Simulation summary

Pt2Au19Cu14 (P1), close pair
functional: r2SCAN+SOC
remark: doubtful: it includes the strain energy of another functional's geometry
energy of the pair relative to the two isolated defects: 0.002 eV

Ba₃N₃Ru (P6₃/m), neutral missing ruthenium atom (VRu), 28-atom cell
functional: PBEsol
near-Fermi-level density of states (DOS, window half-width ≈ 0.4 eV): 0.690 states/eV per atom

ordered IrPt₃Ge₀.₅Si₃.₅ (Pm)
functional: r2SCAN+D3(BJ)-ATM
near-Fermi-level density of states (DOS, window half-width ≈ 0.4 eV): 0.199 states/eV per atom

CGe₉Si₂ (P3m1), tin substitutional on silicon (SnSi) (site 2 of 2), 1 in 6
functional: HSE12
near-Fermi-level density of states (DOS, window half-width ≈ 0.4 eV): 0.045 states/eV per atom

AsPd₃Pt (C2/m)
functional: PET-MAD-S 1.6 (machine-learned potential)
Debye temperature (elastic): 259.9 K

PdAu4Ag3 (I4/mmm), (100) surface, 8.1 Å film
functional: r2SCAN
near-Fermi-level density of states (DOS, window half-width ≈ 0.2 eV): 0.282 states/eV per atom

anticotunnite dilithium oxide (0 0 1) surface, 14.6 Å film
functional: r2SCAN
computed electronic band gap: 3.13 eV
observed: bulk Li2O (Fm-3m): band gap 8.0 eV (single crystal)

As₃B₇P₂Sb₂ (R3m), germanium substitutional on phosphorus (GeP) (site 1 of 2), 1 in 6
functional: HSE06
remark: doubtful: it includes the strain energy of another functional's geometry
substitution energy E_sub: 1.66 eV

wurtzite indium monophosphide (P6₃mc), antimony substitutional on phosphorus (SbP), 5.56% Sb
functional: r2SCAN
lattice constant a: 4.193 Å
unit-cell edge length c: 6.888 Å
average distance from the dopant site to its 4 nearest neighbors: 2.756 Å
lattice volume change on a per-atom basis: 1.784 %

GaPt₂SbTi₂ (1 1 0) surface (I4̄2d), 6.4 Å film
functional: HSE12s
computed electronic band gap: 0.00 eV

AsSb₂Te₆Tl₃ (C2/m)
functional: r2SCAN
E_f: -0.21 eV/atom

Ca₂InPd₄Sn (101̄0) surface (P3̄m1), 3.9 Å film
functional: SevenNet-l3i5 (machine-learned potential)
surface energy γ: 1.02 J/m2

AlB₈Mg₂Ta (P6/mmm), neutral missing aluminum atom (VAl), 48-atom cell
functional: vdW-DF-cx
near-Fermi-level density of states (DOS, window half-width ≈ 0.4 eV): 0.200 states/eV per atom

SiTaV (Pnma)
functional: PBEsol
atomic volume: 14.3 Å³ per atom

Ti3Ni2Zn (P4/mmm)
functional: r2SCAN
atomic volume: 14.0 Å³ per atom

Al₉CuNiPt₄ (Cm)
functional: PBEsol
near-Fermi-level density of states (DOS, window half-width ≈ 0.4 eV): 0.467 states/eV per atom